r2SCAN meta-GGA predicts that Al on Zn's site next to Li on Zn's site in zinc-blende ZnSe (space group F-43m) (charge 0, atom: Al with 4 Se at 2.37 to 2.42 Å, part of the defect) has a ground-state Bader charge of Al of 2.17 e.

r2SCAN meta-GGA gives aluminum-site yttrium paired with aluminum-site scandium (YAl–ScAl) in wurtzite AlN (space group No. 186) (charge 0) an Al Bader charge (one atom, 3.7 Å from the defect center) of 2.39 e, a mean Bader charge on 2 Al atoms at 4.1 Å from the defect centre of 2.40 e, a N Bader charge (one atom, 4.2 Å from the defect center) of -2.40 e, a mean Bader charge on 2 Al atoms at 4.4 Å from the defect centre of 2.40 e and an Al Bader charge (one atom, 6.1 Å from the defect center) of 2.40 e.

r²SCAN on r²SCAN+rVV10 geometries gives an Al atom (in AlCl; bonded to Cl, and to 3 O of the surface) of the adsorbed product of the step O-H* + O-AlMeCl* → (O)2AlCl* + CH4 (earlier: AlMe2Cl monomer binds at O-H and loses Me as CH4) on a-InGaZnO4 with OH coverage of 6.9 nm⁻² (coverage 0.86 per nm²) (remark: one small patch, and a learned potential made the glass; the surface is metastable, as it has a lower form; the product may have lower forms) a ground-state Bader charge of Al of 2.45 e, a final-state partial charge on Al from Bader analysis, including the charge of the core hole of 2.83 e and an increase in the adsorbate's Bader electron population with the core hole (an overestimate of the charge transfer) of 0.44.

r²SCAN on r²SCAN+rVV10 geometries gives an Al atom (bonded to 3 C, and to O of the surface) of intact adsorbed Al(tBu)3 on α-cristobalite SiO2(101) with 4.9 single silanols per nm² (coverage 0.61 per nm²) a ground-state Bader charge of Al of 2.27 e, a final-state partial charge on Al from Bader analysis, including the charge of the core hole of 2.22 e and an increase in the adsorbate's Bader electron population with the core hole (an overestimate of the charge transfer) of 0.11.

r2SCAN meta-GGA gives an Al atom dissolved interstitially in amorphous HfAl2O5 (charge +3, mean over cells' lowest sites) (remark: a learned potential made the glass) an atoms-in-molecules (AIM) charge on Al of 2.58 e and a M_tot of 0.0 μ_B.

r²SCAN on r²SCAN+rVV10 geometries gives an Al atom (bonded to 2 C and Cl, and to N of the surface) of intact adsorbed AlMe2Cl on TaN(100) (cubic, clean, distorted) (coverage 0.65 per nm²) (remark: the thin slab distorts; the surface is metastable, as it has a lower form) a ground-state Bader charge of Al of 2.33 e, a final-state partial charge on Al from Bader analysis, including the charge of the core hole of 2.41 e and an increase in the adsorbate's Bader electron population with the core hole (an overestimate of the charge transfer) of 0.49.

r²SCAN on r²SCAN+rVV10 geometries predicts that a surface Al atom (bonded to 6 Al, and to Cl and Ti of the adsorbate; 0.3 Å above the adsorbate-free surface's top heavy atom) beside the adsorbed product of the step TiCl4 → TiCl3* + Cl* on clean Al(111) surface (coverage 0.91 per nm²) (remark: the product may have lower forms) has a ground-state Bader charge of Al of 0.50 e and a final-state partial charge on Al from Bader analysis, including the charge of the core hole of -0.72 e.

r2SCAN meta-GGA predicts that antisite boron on the nitrogen sublattice paired with boron-site aluminum (BN–AlB) in h-BN (space group No. 194) (at the measured lattice, charge +2, atom: Al with 3 N at 2.00 to 2.24 Å and 4 B at 2.11 to 2.53 Å, part of the defect) has a ground-state Bader charge of Al of 2.17 e.

r2SCAN meta-GGA predicts that Al on Hf's site next to interstitial Cu in monoclinic HfO2 (space group P21/c) (charge +2, atom: Al with 6 O at 1.84 to 2.19 Å and 1 Cu at 2.52 Å, part of the defect) has a ground-state Bader charge of Al of 2.52 e.

r²SCAN on r²SCAN+rVV10 geometries gives a surface Al atom (bonded to 5 O, and to O of the adsorbate; 1.6 Å below the adsorbate-free surface's top heavy atom; one of 2 alike) beside reacted acetylacetone (enol) (split into C5H7O2 (on Al) and H (on O)) on hydroxylated (1-102)-oriented α-Al2O3 slab with 4.1 singly coordinated and 4.1 bridging OH groups per nm² (coverage 0.82 per nm²) (remark: other products may be lower) a ground-state Bader charge of Al of 2.52 e, a final-state partial charge on Al from Bader analysis, including the charge of the core hole of 2.95 e and a range of initial-state Al 2p3/2 core-level shifts among like atoms (max − min) of 0.18 eV.